First-principles data

Formula  Symmetry  System  Theory  Result
ordered Mg0.5Zn0.5O  #26  temperature: 300, bands: hse06, carriers: holes, doping: 19  AMSET (r2SCAN's bands fitted to HSE06's, with spin-orbit coupling)  mobility of holes at 300 K by AMSET 5 cm²/(V s); mobility of holes at 300 K by AMSET along the second-best axis 4 cm²/(V s); share of polar phonons in the pure crystal's scattering of holes at 300 K 50 %; rate at which polar phonons scatter holes in the pure crystal at 300 K 65.0 per ps; mobility with 10¹⁹ holes per cm³ at 300 K by AMSET 4 cm²/(V s); conductivity with 10¹⁹ holes per cm³ at 300 K by AMSET 6 S/cm
Tl2BaSnSe4  #121  -  DFT (r2SCAN)  static dielectric constant 21.3
Sr2CoMoO6  #2  -  r2SCAN+U  volume 12.4 Å³ per atom
Tl2(C3H6)(B12H12)  #146  -  r2SCAN+rVV10  highest vibration at Γ, without the longitudinal shift 3243 cm⁻¹; strongest Raman line between 700 and 1400 cm⁻¹ 762 cm⁻¹; scattering efficiency of the strongest Raman line between 700 and 1400 cm⁻¹ 278.2 10⁻⁹ per cm and steradian; scattering efficiency of all the Raman lines between 700 and 1400 cm⁻¹, longitudinal ones aside 472.0 10⁻⁹ per cm and steradian; share of the strongest Raman line between 700 and 1400 cm⁻¹ in the spectrum's area 22 %